Calculated properties

r2SCAN+rVV10 predicts that a (1 0 0) slab of CuTl3TeSe (space group I2_13) has a valence band maximum below the vacuum level of 4.28 eV. r2SCAN meta-GGA predicts that a (1 1 2) slab of AgTh2NaSb2O2 (space group P-4m2) has a valence band maximum below the vacuum level of 3.76 eV. r2SCAN meta-GGA gives a (1 1 -1) slab of Ti2ZrCu4O8 (space group P2/m) a valence band maximum below the vacuum level of 5.69 eV. r2SCAN meta-GGA predicts that a (1 0 1) slab of LaCs2F5 (space group Pnma) has a valence band maximum below the vacuum level of 6.89 eV. r2SCAN meta-GGA predicts that a (1 0 1) slab of Sr-åkermanite (strontium magnesium disilicate) has a valence band maximum below the vacuum level of 5.45 eV. r2SCAN meta-GGA predicts that a (0 0 1) slab of Tc2Ba3O7 (space group I4/mmm) has a valence band maximum below the vacuum level of 2.02 eV. r2SCAN meta-GGA predicts that a (1 1 0) slab of NbRuLi2O6 (space group P2/c) has a valence band maximum below the vacuum level of 5.91 eV. r2SCAN+rVV10 predicts that the (100) surface of HgZnSn2Sb4 (space group I-4) has a valence band maximum below the vacuum level of 4.94 eV. r2SCAN meta-GGA gives the (01-12) surface of InCrF6 (space group R-3) a valence band maximum below the vacuum level of 7.72 eV. r2SCAN meta-GGA gives a (0001) slab of ScLi3P2 (space group P-3m1) a valence band maximum below the vacuum level of 2.93 eV. r2SCAN+rVV10 gives a (11-24) slab of BaCl2 (barium chloride) (space group P6_3/mmc) a valence band maximum below the vacuum level of 6.78 eV. r2SCAN meta-GGA gives a (0 1 0) slab of LiGe2P3 (space group Cmc2_1) a valence band maximum below the vacuum level of 5.28 eV. r2SCAN meta-GGA gives a (1 2 1) slab of CoCa4N4 (space group I4/m) a valence band maximum below the vacuum level of 3.29 eV. r2SCAN meta-GGA predicts that the (001) surface of FeAsTe (space group Pbca) (no spin) has a valence band maximum below the vacuum level of 4.92 eV. r2SCAN meta-GGA gives a (10-10) slab of CrScS3 (space group P6_322) a valence band maximum below the vacuum level of 5.36 eV. r2SCAN meta-GGA predicts that a (1 0 1) slab of VCr2MnTe4 (space group P-1) has a valence band maximum below the vacuum level of 5.02 eV. r2SCAN meta-GGA gives the (010) surface of Li5VP3 (space group Imm2) a valence band maximum below the vacuum level of 3.39 eV. r2SCAN meta-GGA predicts that a (1 0 0) slab of VBO4 (space group I-4) has a valence band maximum below the vacuum level of 8.91 eV. r2SCAN meta-GGA gives a (1 0 0) slab of Sb2O5 (antimony(V) oxide) (space group C2/c) a valence band maximum below the vacuum level of 7.49 eV. r2SCAN+U+rVV10 predicts that a (1 0 1) slab of VCu2NaO4 (space group I-42m) has a valence band maximum below the vacuum level of 4.52 eV. r2SCAN meta-GGA gives a (1 0 0) slab of Be3Mg2Cs2F12 (space group P2_13) a valence band maximum below the vacuum level of 7.91 eV. r2SCAN+U gives a (1 0 0) slab of MnCaSiO5 (space group C2/c) a valence band maximum below the vacuum level of 6.87 eV. r2SCAN meta-GGA gives a (10-12) slab of Sc2YN3 (space group P-3m1) a valence band maximum below the vacuum level of 3.46 eV. r2SCAN+rVV10 gives a (1 1 0) slab of TlInSe2 (thallium indium diselenide) (space group I4/mcm) a valence band maximum below the vacuum level of 4.63 eV.